First-principles data

We ran HSE06 hybrid DFT on substitutional Si on the Cr site (SiCr) (6-fold site) in C14 TiCr₂ (1-in-24 replacement) and found that its ΔE_sub is -2.85 eV.
When In substituting for Zn in YPdZn (P31m) (1 in 9) is calculated with PET-OMat-S (machine-learned potential), the ΔE_sub is -0.14 eV.
When substitutional Be on the Sn site (BeSn) in orthorhombic Cd₂SnO₄ (Pbam) (1-in-4 replacement) is calculated with MACE-MPA-0 (machine-learned potential), the ΔE_sub is 2.73 eV.
We ran DFT-LDA on substitutional Sb on the Si site (SbSi) in tetragonal ZrSiS (P4/nmm) (1-in-8 replacement) (remark: doubtful: it includes the strain energy of another functional's geometry) and found that its ΔE_sub is 1.46 eV.
We ran DFT (PBEsol) on Na substituting for Ca in Ca2SiS4 (Fddd) (1 in 8) and found that its ΔE_sub is 3.28 eV.
We ran DFT (PBEsol) on substitutional Al on the Cu site (AlCu) in tetragonal Cu₂HgSnS₄ (I4̄2m) (1-in-8 replacement) and found that its ΔE_sub is -0.22 eV.
When substitutional Se on the P site (SeP) in hexagonal HfZrAsP (P6̄m2) (1-in-8 replacement) is calculated with MACE-MPA-0 (machine-learned potential), the ΔE_sub is 0.89 eV.
We ran DFT-LDA on substitutional Ni on the Ir site (NiIr) in hexagonal RuIr₃ (P6₃/mmc) (1-in-18 replacement) (remark: doubtful: it includes the strain energy of another functional's geometry) and found that its ΔE_sub is 0.16 eV.
When substitutional Cl on the Te site (ClTe) (3-fold site) in monoclinic AsTe₂ (C2/m) (1-in-24 replacement) is calculated with DFT (PBEsol), the ΔE_sub is -0.74 eV.
When substitutional Al on the In site (AlIn) (4-fold site) in tetragonal In₅S₈ (I4̄m2) (1-in-10 replacement) is calculated with DFT-LDA (remark: doubtful: it includes the strain energy of another functional's geometry), the ΔE_sub is -1.11 eV.
When substitutional Al on the Ga site (AlGa) in cubic Ti₃Ga (Pm3̄n) (1-in-8 replacement) is calculated with DFT (PBEsol), the ΔE_sub is 0.50 eV.
We ran HSE06 hybrid DFT on substitutional Os on the Re site (OsRe) (site 2 of 3) in monoclinic Cs₄Re₆Se₁₃ (C2/c) (1-in-12 replacement) (remark: doubtful: it includes the strain energy of another functional's geometry) and found that its ΔE_sub is 1.45 eV.
We ran r2SCAN+SOC on substitutional Sc on the Hf site (Sc(Hf)) (site 2 of 2) in trigonal Hf₂Ta₃VC₆ (P3m1) (1-in-8 replacement) (remark: doubtful: it includes the strain energy of another functional's geometry) and found that its ΔE_sub is 0.20 eV.
We ran r2SCAN meta-GGA on O substituting for N in Ca3ZnN (Pm-3m) (1 in 8) (remark: doubtful) and found that its ΔE_sub is -3.78 eV.
We ran r2SCAN meta-GGA on substitutional W on the vanadium site (W(V)) in rhombohedral BaVS₂O₈ (R3̄) (1-in-4 replacement) and found that its ΔE_sub is 6.56 eV.
When substitutional Pb on the Ga site (PbGa) (4-fold site) in orthorhombic Y₂Pt₄Ga₃Si (C222) (1-in-9 replacement) is calculated with r2SCAN meta-GGA, the ΔE_sub is 2.36 eV.
When substitutional Si on the C site (Si(C)) (next to 3 Hf and 3 Ta) in rhombohedral V₂HfTa₂C₅ (R3m) (1-in-20 replacement) is calculated with r2SCAN+SOC, the ΔE_sub is 4.49 eV.
We ran r2SCAN meta-GGA on Ca substituting for La in LaCuO3 (Ama2) (1 in 8) and found that its ΔE_sub is 3.94 eV.
When Se substituting for N (4-fold site) in Hf2N2O (P21/m) (1 in 16) is calculated with r2SCAN+rVV10, the ΔE_sub is 2.47 eV.
We ran optB86b-vdW on substitutional Zn on the Ag site (ZnAg) in rhombohedral CsRb₂Ag₃Bi₂ (R3̄m) (1-in-12 replacement) (remark: doubtful: it includes the strain energy of another functional's geometry) and found that its ΔE_sub is 0.56 eV.
We ran r2SCAN meta-GGA on substitutional Pb on the As site (PbAs) (site 2 of 5) in monoclinic BeAs₂ (C2/c) (1-in-16 replacement) and found that its ΔE_sub is 1.49 eV.
When substitutional Si on the Ga site (SiGa) (site 3 of 3) in orthorhombic Y₂PdCu₃Ga₄ (C222) (1-in-12 replacement) is calculated with DFT (PBEsol), the ΔE_sub is -0.62 eV.
We ran r2SCAN meta-GGA on substitutional Cu on the Ag site (CuAg) in tetragonal Ti₂Ag (I4/mmm) (1-in-9 replacement) and found that its ΔE_sub is 0.02 eV.
When substitutional Al on the As site (AlAs) in tetragonal La₄GeAs₂ (I4̄2d) (1-in-8 replacement) is calculated with DFT (PBEsol), the ΔE_sub is 2.80 eV.